First-principles data

According to HSE06, vanadium (V, which isn't a vacancy) on Hf's site in monoclinic HfO2 (space group P21/c) (charge -2, spin 3/2, about C1 symmetry, nucleus: Hf with 7 O at 2.01 to 2.27 Å, 3.11 Å from the atom with the most spin) (remark: hardly checked against measurements for such a metal; the isotropic part lacks core polarization) has a ¹⁷⁷Hf HFC principal value Aii (lowest in magnitude) of 3.37 MHz, an intermediate-magnitude principal value of the ¹⁷⁷Hf hyperfine tensor of 3.49 MHz and a principal component of A(¹⁷⁷Hf) with the largest absolute value of 3.71 MHz. According to HSE06, the Sc_Hf–Sr_Hf complex in ordered Hf0.5Zr0.5O2 (space group Pc) (polar orthorhombic phase, Hf and Zr in alternate (001) planes, charge 0, spin 1/2, about C1 symmetry, nucleus: Hf with 7 O at 2.02 to 2.24 Å, 2.1 Å from the atom with the most spin) (remark: a lower, rearranged state exists; the isotropic part lacks core polarization) has a ¹⁷⁷Hf HFC principal value Aii (lowest in magnitude) of -23.9 MHz, an intermediate-magnitude principal value of the ¹⁷⁷Hf hyperfine tensor of -25.3 MHz and a principal component of A(¹⁷⁷Hf) with the largest absolute value of -27.1 MHz. At the HSE06 level, the B_Si–V_O complex in zircon-type HfO4Si (charge +2, spin 1/2, about Cs symmetry, nucleus: Hf with 8 O at 2.10 to 2.26 Å, 4.15 Å from the atom with the most spin, mean of 2 alike) (remark: the isotropic part lacks core polarization) shows a ¹⁷⁷Hf HFC principal value Aii (lowest in magnitude) of -1.65 MHz, an intermediate-magnitude principal value of the ¹⁷⁷Hf hyperfine tensor of -1.71 MHz and a principal component of A(¹⁷⁷Hf) with the largest absolute value of -1.89 MHz.